Formula; Space group; Case; Functional; Remark; Result
In4AlP5; I-4m2, tetragonal; -; PBEsol; -; formation energy -0.27 eV/atom
BaNi2SnSb; P4/nmm, tetragonal; -; PBEsol; -; volume 21.1 Å³/atom
KBaHgBi; F-43m, cubic; -; PBEsol; -; volume 35.3 Å³/atom
ScIrGa2; -; (110) film, about 8 Å thick (on the ordered crystal's own axes), with Hf for the outermost Sc; r2SCAN; -; density of states within about 0.2 eV of the Fermi level 0.450 states/eV per atom
Bi2In2Sb2Te9; Cm; sheet, 1 layer; r2SCAN; doubtful: it includes the strain energy of another functional's geometry; formation energy -0.24 eV/atom
(1 0 0)-oriented LaIrAl3 surface; I4mm, tetragonal; 10.7 Å film; BLYP; -; density of states within about 0.2 eV of the Fermi level 0.749 states/eV per atom
Y2Ni4ZnAs3; P-4m2, tetragonal; neutral vacant As site (Va_As) (4-fold site), 30-atom cell; TASK; -; density of states within about 0.4 eV of the Fermi level 0.559 states/eV per atom
Rb2KAs; P6_3/mmc, hexagonal; neutral F at an interstitial site (F_i), 32-atom cell; HSE06; -; "calculated widest gap near the Fermi level 0.683 eV; calculated gap between filled and empty levels 0.000 eV"
LiAuP2; Cc, monoclinic; Zn at the Au position (Zn_Au), 1 in 10; r2SCAN; -; "lattice constant a 6.459 Å; lattice constant b 9.671 Å; lattice constant c 5.409 Å; mean distance from the doped site to its 2 nearest neighbours 2.376 Å; change in volume per atom -0.865 %"
Sn3Si8C3; Cm; neutral Si vacancy (site 3 of 8), 42-atom cell, from the pure elements; AM05; doubtful: it includes the strain energy of another functional's geometry; formation energy 0.10 eV
Ti4FeNi; -; (110) film, about 8 Å thick, with Co for the outermost Fe; HSE06; -; density of states within about 0.2 eV of the Fermi level 0.773 states/eV per atom
(0 1 0)-oriented Mg2ZnO3 surface; Cmmm, orthorhombic; 6.4 Å film; GW (G0W0 from PBE); -; calculated band gap 3.85 eV
(0 1 0)-oriented CsRbHOCl surface; Cm, monoclinic; 10.8 Å film; r2SCAN+D4; -; ionization energy 4.06 eV
K3CuC4N4; R3c, rhombohedral; neutral Li at an interstitial site (Li_i), 24-atom cell, from the pure elements; MS0; doubtful: it includes the strain energy of another functional's geometry; formation energy 0.81 eV
Mg2Zn2SiGeO8; Cm; -; r2SCAN; -; formation energy -2.25 eV/atom
AuHS; Aem2, orthorhombic; sheet, 2 layers; rVV10; -; calculated band gap 1.77 eV